optB88-vdW predicts that a sheet of ordered InSbS0.5Te2.5 (on the lattice of Bi2Sb2STe5) (remark: doubtful) has an IP of 5.82 eV.
GGA-PBEsol predicts that a sheet of Ga2TeSe (remark: doubtful) has an IP of 5.11 eV.
PBE+D3(BJ) gives a sheet of S2Sn an IP of 6.75 eV.
HSE06@PBE predicts that a sheet of AsB has an IP of 5.13 eV.
HSE06@PBE gives a sheet of ClNZr (+2.4% biaxial strain in its plane) an IP of 7.25 eV.
HSE03 predicts that a sheet of GaSbSeTe2 (remark: doubtful) has an IP of 4.74 eV.
GGA-PBE predicts that a sheet of ordered W0.5Mo0.5S2 (-0.75% biaxial strain in its plane) has an IP of 5.81 eV.
HSE predicts that a sheet of ordered GeS0.25Se0.25Te0.5 (remark: doubtful) has an IP of 4.75 eV.
GGA-PBEsol gives a sheet of MoSSe (remark: doubtful) an IP of 6.02 eV.
GGA-PBEsol gives a sheet of Mo2S6W an IP of 5.89 eV.
PBE+D3(BJ) predicts that a sheet of OSn (+4% uniaxial strain along a shortest lattice vector, other dimensions held) has an IP of 5.30 eV.
GGA-PBEsol gives a sheet of BiSbTe3 an IP of 5.16 eV.
HSE06@PBE predicts that a sheet of Mo2Se3S (remark: doubtful) has an IP of 5.71 eV.
PBE+D3 predicts that a sheet of CdO2Sn (remark: doubtful) has an IP of 3.64 eV.
GGA-PBEsol gives a sheet of BiS3Sb (remark: doubtful) an IP of 6.09 eV.
r²SCAN gives a sheet of GeSb2Te4 (remark: doubtful) an IP of 4.68 eV.
GGA-PBE predicts that a sheet of CrSBr (+1.2% uniaxial strain in its plane, at right angles to a shortest lattice vector) has an IP of 5.92 eV.
GGA-PBEsol predicts that a sheet of Sb2SeTe2 (remark: doubtful) has an IP of 5.46 eV.
revPBE gives a sheet of MoTe2 an IP of 4.80 eV.
DFT-LDA predicts that a sheet of ordered Ge0.5Sn0.5Se2 (on the lattice of ZrSnSe4) has an IP of 6.05 eV.
HSE predicts that a sheet of Cl2Mn (on the lattice of MgCl2) has an IP of 7.84 eV.
r²SCAN gives a sheet of S3Se3Sn2Ti (+1% uniaxial strain along a shortest lattice vector, other dimensions held) (remark: doubtful) an IP of 6.40 eV.
HSE06@PBE predicts that a sheet of InS has an IP of 6.87 eV.
DFT-LDA gives a sheet of ordered Sb2Se1.5Te1.5 an IP of 5.19 eV.